r2SCAN run on MnCo4Ga3 (Fmm2) finished: net magnetization = 0.0 μB per atom
r2SCAN run on schafarzikite-type MgSb2O4 finished: net magnetization = 0.0 μB per atom
r2SCAN run on InGaAsP (R3m) finished: net magnetization = 0.0 μB per atom
r2SCAN run on BaFeF4 (Cmc21) finished: net magnetization = 0.0 μB per atom
r2SCAN run on Hf5Co2Te2 (Cmcm) finished: net magnetization = 0.0 μB per atom
r2SCAN run on Y2Rh2Si (C2/c) finished: net magnetization = 0.0 μB per atom
r2SCAN run on CoNb8Mo3O32 (P1) (remark: the magnetic order is undecided) finished: net magnetization = 0.1 μB per atom
r²SCAN+rVV10 run on C4H10N2S (P21/c) finished: net magnetization = 0.0 μB per atom
r²SCAN+rVV10 run on KYbSe2 (R-3m) finished: net magnetization = 0.0 μB per atom
r2SCAN run on YTl2 (Cmmm) finished: net magnetization = 0.0 μB per atom
r²SCAN+rVV10 run on double perovskite Cs2NaScCl6 finished: net magnetization = 0.0 μB per atom
r2SCAN run on Hf5Ga3 (P63/mcm) (remark: the magnetic order is undecided) finished: net magnetization = 0.1 μB per atom
r2SCAN run on SrCuSn2 (Cmcm) finished: net magnetization = 0.0 μB per atom
r²SCAN+rVV10 run on SrCa3Ni (P-1) (remark: the magnetic order is undecided) finished: net magnetization = 0.0 μB per atom
r2SCAN run on MgCdGe (P-62m) finished: net magnetization = 0.0 μB per atom
r2SCAN run on Nb4N3 (P-31m) finished: net magnetization = 0.0 μB per atom